Computed values

RuO2 adsorbed on Ru(0001) precovered with 5.9 I per nm², 1.02 nm² cell
functional: optB88-vdW//rev-vdW-DF2
remark: the same calculation in rev-vdW-DF2 missed its lab check on clean surfaces
E_ads (negative if bound): -3.98 eV
shift in adsorption energy vs. the clean surface (positive if weaker): 0.98 eV

clean molybdenum (110) surface, reaction MoCp2H2 → MoH(C5H5)2* + H* (MoCp2H2 = bis(cyclopentadienyl)dihydridomolybdenum) at a full inhibitor layer of butanethiol (bound by BuSH → C4H9S* + ½ H2; 5.9 per nm²), 10 Pa gas pressure, 1.54 nm² cell
functional: transition-state theory on r2SCAN+rVV10
remark: not checked against measurements; from a constrained structure, not a true saddle; the inhibitors move aside, over an unknown barrier; the top may be a constrained point on the way into the layer; with estimated vibrations
Arrhenius activation energy E_a with the adsorbed state as initial state, T = 250 °C: 3.71 eV
log10 of the attempt frequency for reaction from the adsorbed state in s⁻¹ at 250 °C: 12.1
log10 of the rate constant from the adsorbed state in s⁻¹ at 250 °C: -23.7
log10 of the reaction probability at 250 °C: -37.9

hydroxylated monoclinic HfO2(001) surface (7.6 bridging OH/nm²), Hf atom (in C6H17HfN2O; bonded to 2 N and O, and to 3 O of the surface) of the adsorbed product of the step O-Hf(NEtMe)3* + H2O → O-Hf(NEtMe)2(OH)* + HNEtMe (earlier: Hf(NEtMe)4 binds at O-H and loses NEtMe as HNEtMe), at a coverage of 0.95/nm²
functional: r2SCAN ΔSCF on r2SCAN+rVV10 geometries
remark: not checked against measurements; the product may have lower forms; less sure for a transition metal in a compound
ΔBE(Hf 4f7/2) vs. Hf bonded to 4 N in Hf(NEtMe)4(g): 0.69 eV
initial-state part of the Hf 4f7/2 shift (relative to Hf bonded to 4 N in gaseous Hf(NEtMe)4): 1.41 eV
final-state (screening) part of the Hf 4f7/2 shift (relative to Hf bonded to 4 N in gaseous Hf(NEtMe)4): -0.72 eV

a vacancy of Pd in amorphous Pd78Cu6Si16, mean over sites
functional: RPBE on r2SCAN geometries
remark: not checked against measurements; a learned potential made the glass; sites were chosen for an easy hop of the host's atom
vacancy formation energy relative to bulk Pd: 0.97 eV

Si (elemental silicon), migration of the N_Si–V_Si pair, path: the lowest for long-range travel, charge 0
functional: DD-r2SCAN
remark: the same calculation in r2SCAN missed its lab check
lowest principal value of the elastic dipole difference, saddle point minus orientation-averaged ground state (positive = expansive): -9.2 eV
middle eigenvalue of ΔP = P_saddle − ⟨P_ground state⟩, with ⟨ ⟩ the average over orientations (positive for lattice expansion): 9.5 eV
ΔP_max, largest principal elastic dipole of the transition state after subtracting the orientation-averaged ground-state dipole (positive for dilatation of the crystal): 24.3 eV

ZnO (zinc(II) oxide), Cu_Zn–V_Zn center, charge -2, spin 1/2, about Cs symmetry, nucleus: O with 1 Cu at 1.82 Å and 2 Zn at 1.88 Å, 1.82 Å from the atom with the most spin
functional: DFT-HSE06
l = 1 component of the spin population in the atom's PAW sphere: 0.093 electrons

InGaZnO4 [P2/m], Rh on Ga's site, with its cations ordered, in its lowest form at each charge
functional: DFT-HSE06
remark: the supercell may bias an open shell's anisotropy; not checked against measurements
lowest eigenvalue of the elastic dipole tensor in charge state 0 (positive for lattice expansion): 3.3 eV
middle principal value of the elastic dipole tensor P_ij at q = 0 (positive = expands the crystal): 5.9 eV
P_1 in the 0 charge state (elastic dipole principal values ordered P_1 ≥ P_2 ≥ P_3, positive for dilatation of the crystal): 6.9 eV

reaction RhCp(CO)2* → RhCp(CO)* + CO* on Rh(111) precovered with 1.9 (Cp) per nm², lateral cell area: 1.57 nm²
functional: harmonic transition-state theory on RPBE//rev-vdW-DF2
remark: may be too fast, as any rise to the separated fragments isn't counted
log10 of the forward rate constant in s⁻¹ at 200 °C: 12.1
log10 of the forward rate constant in s⁻¹ at 300 °C: 12.2
log10 of the forward rate constant in s⁻¹ at 400 °C: 12.3
log10 of the unblocked reaction probability per gas-surface encounter at 300 °C (no blocking by the layer): 0.0

α-cristobalite SiO2(101) surface with 4.9 single silanol groups per nm², Si atom (in C2H9N2Si; bonded to N and 2 C, and to O of the surface) of the adsorbed product of the step O-SiMe2(NMe2)* + N2H4 → O-SiMe2(NHNH2)* + HNMe2 (earlier: SiMe2(NMe2)2 binds at O-H and loses NMe2 as HNMe2), at a coverage of 0.61/nm²
functional: PBEsol ΔSCF on r2SCAN+rVV10 geometries
remark: not checked against measurements; the product may have lower forms
change in Si 2p3/2 binding energy from that of Si bonded to 2 N and 2 C in bis(dimethylamino)dimethylsilane (BDMADMS) vapour: 0.96 eV

Si2N2O (disilicon dinitride oxide) [Cmc21, #36], Ti_Si, charge -1, spin 1/2, about C1 symmetry, nucleus: Ti with 1 O at 1.84 Å and 3 N at 1.95 to 1.97 Å, part of the defect and with the most spin
functional: DFT-HSE06
remark: not checked against measurements
quadrupole coupling constant eQV_zz/h for titanium-47: 36.8 MHz
EFG asymmetry (V_xx − V_yy)/V_zz: 0.63

clean copper (111) surface, reaction Ru(tmm)(CO)3 → Ru(tmm)(CO)2* + CO* (Ru(tmm)(CO)3 = tricarbonyl(trimethylenemethane)ruthenium) at a full inhibitor layer of hexafluoroacetylacetone (enol) (bound by Hhfac → C5HO2F6* + ½ H2; 2.7 per nm²), less one molecule per cell,, 10 Pa gas pressure, 1.48 nm² cell
functional: transition-state theory on r2SCAN+rVV10
remark: not checked against measurements; the inhibitors move aside, over an unknown barrier; with estimated vibrations
Arrhenius activation energy E_a with the adsorbed state as initial state, T = 250 °C: 0.43 eV
log10 of the attempt frequency for reaction from the adsorbed state in s⁻¹ at 250 °C: 13.1
log10 of the rate constant from the adsorbed state in s⁻¹ at 250 °C: 8.9
log10 k_r (reverse reaction, k_r in s⁻¹) at 250 °C: 7.0
log₁₀ of the forward reaction rate per surface site (s⁻¹) at 250 °C, back reaction ignored: 4.2

amorphous Ta2O5 with 4.7 OH per nm², bis(ethylcyclopentadienyl)ruthenium adsorbed on a full inhibitor layer of butylphosphonic acid (bound by BuPO3H2 + OH* → PC4H10O3* + H2O; 4.7 per nm²), less one molecule per cell,, 1.27 nm² cell
functional: transition-state theory on optB88-vdW//r2SCAN+rVV10
remark: not checked against measurements; one patch of a glass that a learned potential made; the reference layer relaxed to a lower form; the slab has a lower form; with estimated vibrations
k_B T² d ln k_des/dT for molecular desorption at 250 °C: 0.90 eV
decadic logarithm of the molecular desorption rate constant in s⁻¹ at 150 °C: 7.5
decadic logarithm of the molecular desorption rate constant in s⁻¹ at 250 °C: 9.6
decadic logarithm of the molecular desorption rate constant in s⁻¹ at 350 °C: 10.9

GaP (gallium(III) phosphide), W_Ga, defect charge +1, spin moment 2 μ_B, concentration 1·10²⁰ cm⁻³, neglecting scattering by free electrons and holes
functional: r2SCAN + T-matrix and Boltzmann transport
remark: this method missed its lab check on dopants that give free carriers; the defect's scattering is probably a little low; leaves out scattering by the defect's spin or reorientation
mean phonon scattering rate at 0.5 THz due solely to defect-induced IFC changes: 0.0046 ns⁻¹
mean phonon scattering rate at 1 THz due solely to defect-induced IFC changes: 0.086 ns⁻¹
mean phonon scattering rate at 1.5 THz due solely to defect-induced IFC changes: 0.58 ns⁻¹
mean phonon scattering rate at 2 THz due solely to defect-induced IFC changes: 2.7 ns⁻¹
mean phonon scattering rate at 3 THz due solely to defect-induced IFC changes: 22 ns⁻¹

amorphous In-Ga-Zn-O (In:Ga:Zn = 1:1:4), O atom (bonded to 3 In and 1 Zn; 3.59 Å from the defect) at interstitial H (charge +1; as a hydroxyl; nearest metals Zn at 2.4 Å, Zn at 2.4 Å, Zn at 2.5 Å, Zn at 2.7 Å and Zn at 2.8 Å)
functional: DFT-r2SCAN
remark: not checked against measurements; a learned potential made the glass; without the cell's charged background, about 0.2 eV higher per unit of positive charge; with the core hole its sign may differ
O 1s binding energy shift in the initial-state approximation, relative to the O mean in the pristine film: 0.41 eV
ΔE_B(O 1s, initial state) with respect to the same site in the defect-free cell: 0.21 eV

*SiCl3CH2CHCH2 → *SiCl2CH2CHCH2 + *Cl on the Ni/Si-terminated NiSi(111) facet
functional: RPBE//rev-vdW-DF2
remark: not checked against measurements
reaction energy E_rxn, non-interacting separate adsorbates: -0.91 eV

Zn-doped monoclinic Hf0.5Zr0.5O2 (P21/c) with Zn on 3.12% of cation sites and charge-compensating vacancies on 1.56% of O sites, +2% biaxial strain relative to the polar phase's (001) plane, lowest-energy orientation for this phase, one Zr16Hf15ZnO63 SQS cell
functional: HSE06 on r2SCAN+rVV10 geometries
remark: not checked against measurements
calculated VBM–CBM gap (counting any defect levels): 5.37 eV

monoclinic gallia, C_i, lowest-energy structure taken separately for each charge
functional: DFT-r2SCAN
remark: not checked against measurements
trace of the relaxation volume tensor for q = +2, E_F at the VBM: 11.2 Å3
relaxation volume ΔV_rel of the +2 charge state, Fermi energy at the conduction band edge: 25.7 Å3
slope of defect formation energy vs. (001) biaxial tensile strain, charge state +2, Fermi level at VBM: 16 meV/%
strain derivative of the defect formation energy under uniaxial tension along [100], charge state +2, Fermi level at the VBM: 73 meV/%

dissociative electron capture by Ir(CO)3(NO) in the gas phase giving Ir(CO)3 + NO⁻
functional: PBE0-D3(BJ)//ωB97X-D3(BJ)
remark: not checked against measurements
thermodynamic threshold energy at 0 K: 1.83 eV

gaseous SiH2(NHMe2)⁺, doublet, cation of: (dimethylamine)dihydridosilicon
functional: ωB97X-D3(BJ)
zero-point vibrational energy: 3.075 eV

orthorhombic antipolar Hf0.5Zr0.5O2 (space group No. 61, Pbca) containing gallium on 6.25% of its cation sites and charge-balancing oxygen vacancies on 1.56% of its O sites, -3% biaxial strain relative to the polar phase's (001) plane, lowest-energy orientation for this phase, one Hf15Zr15Ga2O63 SQS cell
functional: r2SCAN+rVV10
remark: not checked against measurements
shortest pseudocubic lattice parameter: 4.876 angstrom
intermediate edge length of the pseudocubic cell: 5.086 angstrom
longest pseudocubic lattice constant: 5.266 angstrom

gas-phase reaction Si(CH3)3(N(CH3)2) + SiH3NHSiH3 → Si(CH3)3(N(SiH3)2) + HN(CH3)2, second reactant: a molecular model of an imide bridge; surface modeled: silicon nitride
functional: r2SCAN-D4//ωB97X-D3(BJ)
remark: not checked against measurements
Δ‡H at 298 K (singlet PES, referenced to separated reactants): 98.1 kJ/mol

amorphous In-Ga-Zn-O (In:Ga:Zn = 1:3:2), O atom (bonded to 1 Ga and 2 Zn; 3.62 Å from the defect) at an O vacancy holding one H (charge +1; as H on metal; the missing O was bonded to 2 In and 1 Ga; nearest metals Ga at 1.8 Å, In at 2.1 Å, In at 2.2 Å, Ga at 3.1 Å and Ga at 3.2 Å)
functional: DFT-r2SCAN
remark: not checked against measurements; a learned potential made the glass; without the cell's charged background, about 0.2 eV higher per unit of positive charge; with the core hole its sign may differ
O 1s binding energy shift in the initial-state approximation, relative to the O mean in the pristine film: -0.24 eV
ΔE_B(O 1s, initial state) with respect to the same site in the defect-free cell: 0.18 eV

4H-carborundum, Co_C, 4H polytype, C k site, charge state -1, off-site Co resembling an interstitial-vacancy pair, free-carrier scattering neglected, defect concentration 1×10²⁰ cm⁻³, directionally averaged
functional: HSE06 (partly with r2SCAN force constants) + T-matrix and Boltzmann transport
remark: the same calculation in r2SCAN missed its lab check on dopants that give free carriers; the defect's scattering is probably a little low; from a small supercell, whose images affect the defect strongly
lattice thermal conductivity κ_L at 300 K for a boundary mean free path of 20 nm: 21.6 W/m-K
lattice thermal conductivity κ_L at 300 K for a boundary mean free path of 100 nm: 39.8 W/m-K
lattice thermal conductivity κ_L at 300 K for a boundary mean free path of 1000 nm: 66.4 W/m-K

pair of identically oriented InSe monolayers stacked as AbbA BccB, 2 GPa pressure applied perpendicular to the layers, first letter is the lowest site, anion sites in capitals
functional: HSE06 on r2SCAN+rVV10 geometries
remark: not checked against measurements
change in average atomic-site electrostatic potential from the bottom layer to the top layer: -2.1 mV